DFT results

Q: What does PBEsol on HSE06 geometries give for a pair made of a N self-interstitial and Ge incorporated on the Al sublattice (N_i–Ge_Al) in AlN (charge -1, spin 1/2, about Cs symmetry, nucleus: Al with 4 N at 1.87 to 1.89 Å, 3.21 Å from the atom with the most spin, mean of 2 alike) (remark: this charge is never the stable one; the isotropic part lacks core polarization)?
A: The ²⁷Al Fermi contact coupling A_iso is 11.9 MHz and the ²⁷Al dipolar hyperfine coupling b (A∥ = a_iso + 2b) is 1.34 MHz.